Within GGA-PBEsol, a D019 WIr<sub>3</sub>(10-10) slab (19.0-Å-thick slab) is found to have an E<sub>vac</sub> − E<sub>F</sub> of 5.13 eV.
Within r²SCAN, a tetragonal BaCuAs(110) slab [I4<sub>1</sub>md, #109] (4.7-Å-thick slab) is found to have a surface energy of 0.61 J/m².
Within r2SCAN0, the neutral In vacancy (V<sub>In</sub>) (site 1 of 2) in monoclinic CsTlIn<sub>2</sub>I<sub>4</sub> [P2/m, #10] (32-atom simulation cell) (remark: doubtful) is found to have a total spin magnetic moment of the cell of 1 μB.
An Al substitutional on Hg (Al<sub>Hg</sub>) (site 2 of 2) in tetragonal Hg<sub>2</sub>GeTe<sub>4</sub> [I-4, #82] (1 out of 10) was studied in GGA-PBEsol, where its calculated E<sub>LUMO</sub> − E<sub>HOMO</sub> equals 0.000 eV.
Within r²SCAN, tetragonal TaV<sub>3</sub>Pd<sub>4</sub> [I4mm, #107] is found to have a density of 10.65 g/cm^3, a mean NN distance of 2.601 Å, a lattice parameter a of 4.433 Å, a cell parameter along the c axis of 12.05 Å, an average distance from Ta to its 14 nearest neighbors of 2.856 Å and an average distance from V to its 14 nearest neighbors of 2.841 Å.
Within HSEsol, the (110) surface of V3PdCu [I4mm] (4.2 Å film) is found to have a calculated electronic band gap of 0.00 eV.
Within GGA-PBEsol, tetragonal SrCuSi<sub>3</sub> [I4mm, #107] is found to have an average DOS within approximately ±0.4 eV of the Fermi level of 0.220 states/eV per atom.
A neutral Pd-on-Cu antisite (site 2 of 2) in Y5PdCu4 [P4/mmm] (40-atom cell) was studied in r²SCAN, where its average DOS within approximately ±0.4 eV of the Fermi level equals 0.637 states/eV per atom.
trigonal NbMoCo<sub>4</sub> [P-3m1, #164] was studied in r²SCAN (remark: doubtful), where its highest spin magnetic moment among all atomic sites equals 1.679 μB.
hexagonal Hf<sub>3</sub>Ti<sub>3</sub>CuTe<sub>2</sub> [P-62m, #189] was studied in PET-OMAD-S (machine-learned potential), where its bulk modulus equals 120 GPa.
An Y substitutional on Ti (Y<sub>Ti</sub>) (13-fold site) in rhombohedral Ti<sub>2</sub>Fe<sub>3</sub>As<sub>2</sub> [R3m, #160] (25% Y doping) was studied in r2SCAN+rVV10 (remark: doubtful: the moment doesn't fit the electron count, so bands are partly filled on this k-mesh), where its total spin magnetic moment of the cell equals 8.544 μB and its highest spin magnetic moment among all atomic sites equals 2.637 μB.
Within r²SCAN, a tetragonal Al<sub>3</sub>AsSb<sub>2</sub>(100) slab [I-4m2, #119] (4.3-Å-thick slab) is found to have a calculated lowest direct bandgap of 1.736 eV.
Lu substituting for Ti in rock-salt TiN [Fm-3m] (1 in 16) was studied in HSE, where its average DOS within approximately ±0.4 eV of the Fermi level equals 0.272 states/eV per atom.
a monoclinic ordered Ga<sub>0.8</sub>Al<sub>0.2</sub>P<sub>0.6</sub>Sb<sub>0.4</sub>(010) slab [Cm, #8] (4.0-Å-thick slab) was studied in GGA-PBEsol, where its ionization potential (IP) equals 5.29 eV.
Within r²SCAN, Ac2MnNiO6 [C2/m] is found to have a lattice parameter a of 9.600 Å, a b of 5.539 Å and a cell parameter along the c axis of 5.554 Å.
Sr2CuO2ClI [I4mm] was studied in HISS, where its calculated electronic band gap equals 0.00 eV.
Within optB86b-vdW, a triclinic ZnTiO<sub>3</sub>(110) slab [P-1, #2] (11.7-Å-thick slab) (remark: doubtful: it includes the strain energy of another functional's geometry) is found to have a surface energy of 1.09 J/m².
a tetragonal V<sub>2</sub>MoRu<sub>3</sub>(101) slab [P4/mmm, #123] (11.1-Å-thick slab) was studied in SOGGA, where its magnetization M equals 0.11 Bohr magnetons per atom.
A (100) surface slab of Nb<sub>3</sub>W<sub>4</sub>Mo<sub>4</sub> (ca. 14 Å thick, in the ordered crystal's own setting, outermost W sites occupied by Co) was studied in GGA-PBEsol, where its E<sub>vac</sub> − E<sub>F</sub> equals 4.65 eV.
The (100) surface of Ru2PtGa3 [Cmmm] (8.4 Å film) was studied in r²SCAN, where its E<sub>vac</sub> − E<sub>F</sub> equals 4.84 eV.
orthorhombic Ag<sub>2</sub>HgGeS<sub>2</sub>Te<sub>2</sub> [Fmm2, #42] was studied in WC, where its average DOS within approximately ±0.4 eV of the Fermi level equals 0.120 states/eV per atom.
Within r2SCAN+D3(BJ)-ATM+SOC, P substituting for N (site 2 of 3) in YWN3 [Pm] (1 in 21) (remark: doubtful: it includes the strain energy of another functional's geometry) is found to have a substitutional energy of 1.93 eV.
orthorhombic SnHgMg<sub>2</sub>S<sub>3</sub>Te [Imm2, #44] was studied in PET-OMat-S (machine-learned potential), where its formation energy per atom equals -0.67 eV atom⁻¹.
HfZrN2O [I4mm] was studied in GGA-PBEsol (remark: doubtful: it relaxed to a cell whose proportions differ from the given one's by over 8%), where its V/N equals 17.3 Å³ per atom.
NiAs-type AlAs [P6<sub>3</sub>/mmc, #194] was studied in GGA-PBEsol, where its bulk modulus equals 90 GPa. When it is measured, the bulk modulus is 73 GPa (NiAs type, high-pressure phase, extrapolated to zero pressure, EDXD).
As substituting for N in Ag3NO3Se [R3c] (1 in 4) was studied in M06, where its calculated widest DOS gap near the Fermi level E<sub>F</sub> equals 2.364 eV and its calculated E<sub>LUMO</sub> − E<sub>HOMO</sub> equals 2.364 eV.
An As substitutional on Te (As<sub>Te</sub>) (next to 4 Hg) in monoclinic Hg<sub>4</sub>Zn<sub>2</sub>Se<sub>3</sub>Te<sub>3</sub> [Pm, #6] (1 out of 6) was studied in HSE (remark: doubtful), where its total spin magnetic moment of the cell equals 0.000 μB and its highest spin magnetic moment among all atomic sites equals 0.000 μB.
Within HSEsol, the (110) surface of HfTiMoCo [F-43m] (8.8 Å film) is found to have a calculated electronic band gap of 0.00 eV.
Within r²SCAN, the neutral C vacancy (V<sub>C</sub>) in a sheet of Ti<sub>2</sub>CF<sub>2</sub> (45-atom cell, chemical potentials of the pure elements) is found to have a formation energy E<sub>f</sub> of 3.35 eV.
An isolated sheet of tetragonal Hf<sub>3</sub>Te<sub>2</sub> [I4/mmm, #139] (layer count 2) was studied in vdW-DF3-opt2, where its E<sub>vac</sub> − E<sub>F</sub> equals 4.25 eV.
tetragonal Ni<sub>4</sub>Cu [I4/mmm, #139] was studied in GGA-PBEsol, where its magnetization M equals 0.44 Bohr magnetons per atom.
Within r²SCAN, a tetragonal MgGa<sub>2</sub>GeN<sub>4</sub>(100) slab [I-42m, #121] (9.2-Å-thick slab) is found to have an ionization potential (IP) of 6.09 eV.